Simulation summary

NbPtAu (Cmcm), (010) surface, 14.9 Å film by DFT (PBEsol) -> calculated band-gap energy 0.00 eV
Sc$_2$VO$_5$ (I$\bar{4}$, #82) by HSE06 hybrid DFT (remark: doubtful) -> calculated width of the largest electronic gap close to E$_F$ 1.881 eV
Ga4BAs4Sb (R3m), neutral As vacancy (site 1 of 4), 40-atom cell, from the pure elements by DFT (PBEsol) -> E$_{form}$ 1.34 eV
Ru$_2$CoNiAl$_4$ (P4/mmm, #123), Pd incorporated on the Ru sublattice (site 1 of 2), 1 in every 8 substituted by MS-PBEl -> density of states N(E) averaged over approximately E$_F$ ± 0.4 eV 0.248 states/eV per atom
La4Bi2AsN2 (C2/m), (010) surface, 4.2 Å film by r2SCAN meta-GGA -> average nearest-neighbor distance 2.449 angstrom, film thickness (nucleus to nucleus) 4.412 angstrom, minimum nearest-neighbour distance 2.134 angstrom
YAlGeO5 (Pbam), Zn substituting for Al, 1 in 4 by DFT (PBEsol) -> total magnetic moment per cell 1 μB, max. atomic spin moment m$_s$ 0.219 μB
Ge$_9$C (R3m, #160), (11$\bar{2}$0)-oriented surface, thickness t = 7.8 Å by DFT-LDA -> density of states N(E) averaged over approximately E$_F$ ± 0.2 eV 0.243 states/eV per atom
In$_5$AlP$_5$As (Cm, #8), neutral O at an interstitial site, supercell size: 36 atoms by optB88-vdW -> calculated width of the largest electronic gap close to E$_F$ 0.706 eV, calculated HOMO-LUMO gap 0.706 eV
In$_3$AlN$_4$ (R$\bar{3}$m, #166) by HSE06 hybrid DFT -> calculated band-gap energy 1.89 eV
V5Ru6Zn (Cmmm), (010) surface, 6.3 Å film by r2SCAN meta-GGA -> E$_{vac}$ − E$_F$ 4.96 eV
Ba$_4$N$_2$HBr (R$\bar{3}$m, #166) by DD-PBE0 -> calculated width of the largest electronic gap close to E$_F$ 2.295 eV, calculated HOMO-LUMO gap 2.295 eV
In$_2$BiO$_5$ (C2/c, #15), Cl incorporated on the O sublattice (next to 2 Bi and 2 In), 1 in every 20 substituted by OFR2 (remark: doubtful: the average over energy may be far from the value at the Fermi level itself, and can even change the other way) -> density of states N(E) averaged over approximately E$_F$ ± 0.4 eV 0.197 states/eV per atom
LaIrCu (C2/m, #12), neutral Ir vacancy defect, supercell size: 36 atoms by BLYP -> density of states N(E) averaged over approximately E$_F$ ± 0.4 eV 0.578 states/eV per atom
FeCo2 (P-3m1), (10-10) surface, 10.2 Å film by DFT (PBEsol) -> magnetization M 2.06 μB/atom
In$_2$AlAs$_3$ (C2, #5), (100)-oriented surface, thickness t = 18.9 Å by DFT (PBEsol) -> EA 4.27 eV
V$_2$Ru$_2$Ga (Cmcm, #63), (010)-oriented surface, thickness t = 10.6 Å by optB86b-vdW (remark: doubtful: it includes the strain energy of another functional's geometry) -> surface energy per unit area 3.39 J m⁻²
Pd$_2$Ni (I4/mmm, #139) by DFT (PBEsol) -> aggregate compressional wave velocity V$_P$ 5.209 km/s, transverse sound velocity v$_t$ of the polycrystalline aggregate 2.584 km/s, Debye temperature from elastic constants 364.6 K
Pb$_4$Sn$_3$S$_4$Se$_3$ (Cm, #8), Cl incorporated on the S sublattice (site 3 of 4), 1 in every 12 substituted by r2SCAN meta-GGA (remark: doubtful: it includes the strain energy of another functional's geometry) -> energy of substitution -0.09 eV
Mn2ZnAl (P4/mmm) by r2SCAN-L -> density of states N(E) averaged over approximately E$_F$ ± 0.4 eV 0.586 states/eV per atom, degree of spin polarisation around E$_F$ -38.91 %, max. atomic spin moment m$_s$ 2.940 μB
Sc5HfZn6, (010) film, about 14 Å thick ({110} on the underlying cubic axes), with Zr for the outermost Sc by r2SCAN meta-GGA -> calculated band-gap energy 0.00 eV
IrPdGe$_2$ (Pmn2$_1$, #31), (100)-oriented surface, thickness t = 7.3 Å by r2SCAN meta-GGA -> average nearest-neighbor distance 2.424 angstrom, film thickness (nucleus to nucleus) 5.528 angstrom, minimum nearest-neighbour distance 2.402 angstrom
AlSbO4 (C2/m) by MACE-MPA-0+D3(BJ) (machine-learned potential) -> E$_{form}$ -2.22 eV atom⁻¹
Sr2AgZn (P4/mmm) by DFT (PBEsol) -> density of states N(E) averaged over approximately E$_F$ ± 0.2 eV 0.796 states/eV per atom, average band velocity magnitude at E$_F$ 4.943 10⁵ m/s, Voigt–Reuss–Hill shear modulus 18.54 GPa, E$_{Hill}$ 46.41 GPa, single-crystal elastic constant C11 51.96 GPa, single-crystal elastic constant C12 21.16 GPa
Rh4Pt (I4/m), (110) surface, 8.5 Å film by HSE06 hybrid DFT (remark: doubtful: it includes the strain energy of another functional's geometry) -> surface energy per unit area 2.72 J m⁻²